Simulation summary

B5 Ce1 Ta4 in Cmmm
functional: PBE
net magnetic moment μ: 0.00 μB per atom

K2CdO2 in Pbcn
functional: HSE06
calculated smallest direct gap: 2.78 eV